Calculations on gallium nitride (F-43m, no. 216) (stretched along [110], otherwise unconstrained) with DFT-r2SCAN (remark: on a k-mesh that may miss the band edges) yield a calculated band gap (at 0% tensile strain) of 2.13 eV, a calculated band gap (at 1% tensile strain) of 2.06 eV, a calculated band gap (at 2.5% tensile strain) of 1.95 eV, a calculated band gap (at 5% tensile strain) of 1.78 eV, a calculated band gap (at 7.5% tensile strain) of 1.62 eV and a calculated band gap (at 10% tensile strain) of 1.46 eV.